Q: What does DFT-r2SCAN give for PdRhLaGe2 [P4/nmm]?
A: The cell volume per atom is 19.1 Å³ per atom.

Task: estimate the a model fitted to full electron-phonon transport (PBEsol, on bands fitted to HSE06's, with spin-orbit coupling) result for Ta2NaRbO6 [P4/mmm].
Answer: optimised power factor S²σ for hole doping (directional mean, model calibrated on full matrix elements) 12 μW/(cm K²)